Computed values

Crystal & Space group & System & Theory & Remark & Density of states within about 0.4 eV of the Fermi level [states/eV per atom] \\
\hline
NbW$_3$Se$_2$S$_2$Te$_4$ & Pm & - & optB88-vdW & doubtful & 0.305 \\
Hf3Ti2Ga3 & P63/mcm & - & DFT (LDA) & doubtful: the average over energy may be far from the value at the Fermi level itself, and can even change the other way & 0.895 \\
PdPTe & Cm & - & DFT (LDA) & - & 0.415 \\
ordered Ta$_{0.5}$Nb$_{1.5}$VC$_3$ & C2/m & neutral vanadium on the niobium site (site 1 of 2), 36-atom cell & DFT-PBEsol & - & 0.434 \\
TaMo$_3$Se$_8$ (tantalum molybdenum selenide) & - & bismuth dopant on a molybdenum site ($\mathrm{Bi_{Mo}}$) (site 2 of 3) in a sheet, 1 in 9 & DFT-PBEsol & - & 0.379 \\
YSe (yttrium selenide) & Immm & - & AM05 & - & 0.476 \\
Ru3Rh & P-6m2 & - & DFT (LDA) & - & 0.894 \\
TiMoS$_4$ (titanium molybdenum sulfide) & P$\bar{6}$m2 & phosphorus dopant on a sulfur site ($\mathrm{P_{S}}$) (next to 3 Mo), 1 in 16 & DFT (LDA) & - & 0.366 \\
Pt$_3$PdSi$_4$ (platinum palladium silicide) & Pm & under +1% of biaxial strain in the (010) plane (on the ordered crystal's own axes) & PBEsol+SOC & - & 0.260 \\
ordered Cu$_2$Sb$_{0.5}$As$_{0.5}$ & P4mm & neutral copper vacancy ($\mathrm{V_{Cu}}$) (next to 1 As, 4 Cu and 4 Sb), 24-atom cell & DFT-PBEsol & - & 0.318 \\
NiSi (nickel silicide) & Pmmn & zinc dopant on a nickel site ($\mathrm{Zn_{Ni}}$), 1 in 16 & DFT-PBE & - & 0.330 \\
PtSSe & P3m1 & - & r2SCAN+rVV10 & doubtful: it relaxed to a cell whose proportions differ from the given one's by over 8% & 0.110 \\